Computed values

[PBE] HfO2S6TiZr2 [C2, No. 5] (remark: doubtful: it includes the strain energy of another functional's geometry): enthalpy of mixing ΔH_mix from the C222 end members HfZr2TiO8 and HfZr2TiS8 = 181.9 meV per atom